Calculated properties

monoclinic ordered CuTe<sub>0.5</sub>Se<sub>1.5</sub> (Cc), conduction-band electrons by HSE06 with spin–orbit coupling -> maximum PF/τ at room temperature 5.4 ×10¹⁰ W/(m K² s), maximum PF/τ at 600 K 16 ×10¹⁰ W/(m K² s), maximum PF/τ at 900 K 25 ×10¹⁰ W/(m K² s)
ilmenite-type LiAsO3 (R-3), electrons by HSE06 with spin–orbit coupling -> maximum PF/τ at room temperature 3.1 ×10¹⁰ W/(m K² s), maximum PF/τ at 600 K 8.4 ×10¹⁰ W/(m K² s), maximum PF/τ at 900 K 15 ×10¹⁰ W/(m K² s)